Computed values

With r2SCAN meta-GGA, we obtain for Sn3Pr5 in #193 an elastic stiffness constant C11 of 106 GPa, an elastic stiffness constant C12 of 31.6 GPa, an elastic stiffness constant C13 of 32.0 GPa, an elastic stiffness constant C33 of 80.4 GPa and an elastic stiffness constant C44 of 31.1 GPa.

Calculations on WNb4Ta2 in #2 with r2SCAN meta-GGA yield an elastic stiffness constant C45 of -6.5 GPa, an elastic stiffness constant C46 of -11.9 GPa and an elastic stiffness constant C56 of 1.2 GPa.